low-density a-InGaZnO4 (ρ = 5.24 g/cm³), Ga atom (bonded to 5 O at 1.84 to 2.33 Å), defect-free, quenched sample 7
functional: HSE06 on r2SCAN geometries
remark: such values missed their lab check; a learned potential made the glass
quadrupole coupling C_Q of ⁷¹Ga: 19.6 MHz